Formula & System & Functional & Remark & C 1s BE (vs. E_vac of the adsorbate-free surface, one-point calibration to experiment) [eV] \\
\hline
hydroxylated wurtzite ZnO(0001) surface with 5.6 OH per nm² in bridge sites & C atom (in C10H14InO4; bonded to O and 2 C; one of 4 alike) of the adsorbed product of the step O-H* + In(acac)3 → O-In(acac)2* + Hacac, areal coverage of 0.92 per square nanometer & r²SCAN ΔSCF on r²SCAN+rVV10 geometries & its lab check passed, but had no case like this; the slab has an unscreened polarization field; the slab's own field lowers the top's lines by roughly 0.2 eV against the substrate's; the product may have lower forms; less sure, as electrons probably drifted into a level that the hole pulls down & 290.56 \\
β-Si3N4(0001) (6.0 NH2/nm², 6.0 NH/nm²) & C atom (in a molecule with no bond to the surface; bonded to 3 H and N; one of 6 alike) of intact adsorbed SiH(NMe2)3, areal coverage of 0.67 per square nanometer & PBEsol ΔSCF on r²SCAN+rVV10 geometries & its lab check passed, but had no case like this & 290.05 \\
ZrO2(-111) (monoclinic, hydroxylated, bridging OH at 4.5 nm⁻²) & C atom (bonded to 3 H and C) of intact adsorbed BuNH2, areal coverage of 0.75 per square nanometer & PBEsol ΔSCF on r²SCAN+rVV10 geometries & its lab check passed, but had no case like this; a bond of the surface opens & 289.45 \\
fluorinated monoclinic HfO2(-111) surface (18.3 F/nm²) & C atom (bonded to 2 H, O and C; C-O 1.47 Å, C-C 1.50 Å; one of 3 alike) of intact adsorbed Si(OEt)4, areal coverage of 0.76 per square nanometer & HSE06 ΔSCF on r²SCAN+rVV10 geometries & its lab check passed, but had no case like this; the surface is metastable, as it has a lower form; a bond of the surface opens & 293.61 \\
dehydrated amorphous SiO2 with strained, exposed Si sites and 1.4 free OH/nm² & C atom (bonded to 2 H, N and C) of intact adsorbed (3-aminopropyl)triethoxysilane, areal coverage of 0.69 per square nanometer & r²SCAN ΔSCF on r²SCAN+rVV10 geometries & its lab check passed, but had no case like this; one small patch, and a learned potential made the glass; the surface is metastable, as it has a lower form & 292.37 \\
hydroxylated anatase TiO2(001) at a terminal OH coverage of 4.7 nm⁻² & C atom (bonded to 2 H and 2 C) of intact adsorbed Si(nPr)(OMe)3, areal coverage of 0.78 per square nanometer & PBEsol ΔSCF on r²SCAN+rVV10 geometries & its lab check passed, but had no case like this; the real surface's full reconstruction is left out & 290.00 \\
pristine GaN (10-10) facet & C atom (bonded to 2 H, C and S) of intact adsorbed EtSH, areal coverage of 1.01 per square nanometer & r²SCAN ΔSCF on r²SCAN+rVV10 geometries & its lab check passed, but had no case like this; at best metastable, as a reacted form is lower & 291.10 \\
surface-hydroxylated (0001) α-Al2O3 (areal density of bridging OH = 15.3 nm⁻²) & C atom (in C4H10AlO; bonded to 2 H, C and Al) of the adsorbed product of the step O-AlEt2* + H2O2 → O-AlEt(OEt)* + H2O (earlier: AlEt3 monomer binds at O-H and loses Et as C2H6), areal coverage of 0.73 per square nanometer & r²SCAN ΔSCF on r²SCAN+rVV10 geometries & its lab check passed, but had no case like this; the product may have lower forms & 287.70 \\